Task: estimate the ωB97M-V/SMD//B3LYP-D4 with no outer waters result for aqueous [Fe(C4H5O6)(H2O)4]⁺ (octahedral, quintet, ligand bound by 1 alcohol OH and 1 carboxyl O, protonated at alcohol O, carboxyl O and coordinated alcohol O; ligand, in any protonation state: L-tartrate).
Answer: Fe–O(carboxy) WBI 0.23, bond order (Wiberg) between Fe and the ligand alcohol OH 0.12, WBI_min(Fe–OH2) 0.15 and largest Fe–water Wiberg bond order 0.16